First-principles data

| Compound | Case | Functional | Remark | Result |
|---|---|---|---|---|
| a-In–Ga–Zn–O with cation ratio In:Ga:Zn = 1:2:1 | O atom (bonded to 1 In, 2 Ga and 1 Zn; 3.35 Å from the defect) at an O vacancy holding two H (charge +2; as one H on metal and a hydroxyl; the missing O was bonded to 2 In, 1 Ga and 1 Zn; nearest metals Zn at 2.0 Å, In at 2.2 Å, In at 2.3 Å, Ga at 2.5 Å and In at 3.4 Å) | HSE06 on r2SCAN geometries | such values missed their lab check; a learned potential made the glass | quadrupole coupling C_Q of ¹⁷O -2.30 MHz |
| O diffusion in bulk W | - | DFT-r2SCAN | this method missed its lab check | migration barrier of the interstitial O 0.17 eV |
| gaseous Co(acac)(CO) | name: (acetylacetonato)(carbonyl)cobalt | binary-encounter-Bethe (BEB) theory on Hartree-Fock orbitals with an ωB97M-V threshold | not checked against measurements | electron-impact ionization rate coefficient (Maxwellian electrons, kT = 2 eV) 4.1e-16 m³/s; electron-impact ionization rate coefficient (Maxwellian electrons, kT = 3 eV) 3e-15 m³/s; electron-impact ionization rate coefficient (Maxwellian electrons, kT = 5 eV) 1.9e-14 m³/s; electron-impact ionization rate coefficient (Maxwellian electrons, kT = 10 eV) 1.1e-13 m³/s |
| rock salt Al0.75Sc0.25N with P on 4.17% of the anion sites | fully relaxed, single Al36Sc12P2N46 SQS | DFT-PBEsol | not checked against measurements | lattice constant a 4.220 Å |